At the rev-vdW-DF2 level, the dissociation of adsorbed MoO2I2 into adsorbed MoOI2 and O on B-precovered Mo(321) (16.2 B atoms per nm²) (simulation cell of 1.11 nm² in the surface plane) (remark: the saddle has no imaginary mode on a rigid slab; the surface itself rearranges; the search may have missed a lower arrangement of the layer) shows a Mo-O distance in the transition state (breaking bond) of 3.16 Å, a net Bader charge on the adsorbate in the transition state of -1.80 e and a zero-point correction to the forward barrier of 0.00 eV.